Computed values

tetragonal Ba$_{2}$O$_{6}$PbTi (P4mm, tetragonal) by PBE → cell parameter a 5.851 Å, c-axis length 4.359 Å, mass density 6.964 g/cm^3, avg. NN distance r$_{NN}$ 2.153 Å
rhombohedral Sb$_{2}$Se$_{2}$Te (R$\bar{3}$m, rhombohedral), +3% isotropic strain within the (0001) plane by LDA → theoretical energy band gap 0.00 eV